Simulation summary

| compound | symmetry | measured | theory | result |
|---|---|---|---|---|
| triclinic B2Lu4O9 | P1, triclinic | - | HSE06 | calculated least direct gap 6.20 eV; density 7.92 g/cm³; energy above competing phases 54 meV/atom |
| rhombohedral Br6LuRb3 | R-3c, rhombohedral | - | HSE06 | calculated least direct gap 5.91 eV |
| orthorhombic F6InLu | Imma, orthorhombic | - | r2SCAN | calculated least direct gap 5.51 eV |
| monoclinic KN4O2Re3 | Cm, monoclinic | - | HSE06 | calculated least direct gap 0.87 eV |
| Na4Ni5O10 | C2/m | - | r²SCAN+U | calculated least direct gap 0.92 eV |
| hexagonal Na3As (sodium arsenide) | P63cm, hexagonal | Na3As (P63/mmc): density = 2.36 g/cm³ | HSEsol | calculated least direct gap 0.72 eV; density 2.45 g/cm³; energy above competing phases -230 meV/atom |
| monoclinic Mn2As2O7 (manganese pyroarsenate) | C2, monoclinic | - | r²SCAN+U | calculated least direct gap 2.33 eV |
| Li2Zn(CO3)2 | R-3 | - | HSE06 | calculated least direct gap 6.57 eV |